{"formula": "SiI4 on trimethylsilylated α-cristobalite SiO2(101) (2.4 OSiMe3 and 2.4 OH per nm²)", "case": "coverage 0.61 per nm², intact", "xc": "r2SCAN+rVV10", "remark": "not checked against measurements; distant slab atoms move, so it may depend on the cell's size; one of several forms of this termination", "binding energy to the surface (negative if bound) [eV]": -0.51}
{"formula": "W(NtBu)2(NMe2)2 adsorbed on Si(100)-(2×1), with one OH and one H on each dimer, and every OH on the same side of the row", "case": "coverage 0.42 per nm², intact", "xc": "RPBE-D3//r2SCAN+rVV10", "remark": "not checked against measurements", "binding energy to the surface (negative if bound) [eV]": -0.89}
{"formula": "AlMe2Cl adsorbed on fluorinated monoclinic HfO2(-111), with 18.3 F per nm²", "case": "coverage 0.76 per nm², intact", "xc": "RPA@PBEsol//r2SCAN+rVV10", "remark": "not checked against measurements; counts from the monomer, though the vapour can be largely dimers; the surface is metastable, as it has a lower form; a bond of the surface opens", "binding energy to the surface (negative if bound) [eV]": -1.32}
{"formula": "Pt(MeCp)Me3 adsorbed on bare α-Al2O3(0001)", "case": "coverage 0.73 per nm², intact", "xc": "HSE06-D3//r2SCAN+rVV10", "remark": "not checked against measurements", "binding energy to the surface (negative if bound) [eV]": -1.46}